Simulation summary

Crystal & Case & Functional & Remark & Segregation energy relative to a substitutional site in bulk NiSi2 (negative = favorable segregation) [eV] \\
\hline
Cl substituting for Si at the metastable form of the coincidence interface of Si-terminated NiSi2(111) with N-terminated TiN(111) & substituting on the most open Si site, one solute atom per 0.88 nm², matched at 7:12 surface cells, rotated by 10.9°, TiN strained by -2.8% and -2.8% & r2SCAN meta-GGA & not checked against measurements; an idealized interface, with no sites tried inside the TiN; the clean interface may be only metastable; the solute relaxes over 1 Å off that site & -1.64 \\